| Compound | System | Theory | Remark | Zn-N separation at the saddle point for the dissociating bond [Å] | net Bader charge on the adsorbate in the activated complex [e] | ZPE correction to E_a,fwd [eV] |
|---|---|---|---|---|---|---|
| the reaction Zn(iPr-amd)* → Zn* + iPr-amd* on Cu(111) | iPr-amd: N,N'-diisopropylacetamidinate | rev-vdW-DF2 | the saddle has no imaginary mode on a rigid slab | 2.73 | -0.24 | 0.01 |